Simulation summary

HSE06, as a correction to r2SCAN+rVV10 run on Ca3Cd7(OH)10Cl10(001) (space group P2/m, no. 10) finished: ionisation energy by HSE06 = 8.97 eV, electron affinity by HSE06 at the most stable face = 6.33 eV
HSE06, as a correction to r2SCAN run on CdNiHf2O7(101) (space group Cmcm, no. 63) (remark: a learned potential puts a cut that couldn't be used 0.13 J/m² lower) finished: ionisation energy by HSE06 = 7.90 eV, electron affinity by HSE06 = 6.00 eV